[GGA-PBEsol] Eu2NiPdZn2Al4 [Amm2, #38]: mean distance from Pd to its 5 nearest neighbours = 2.497 Å